DFT results

- TiTa4N5 (space group R-3m), species: O2: r²SCAN negative of the reaction energy for O2 uptake 7.64 eV per molecule, relative mass taken up as O2 in the first step 7.6 %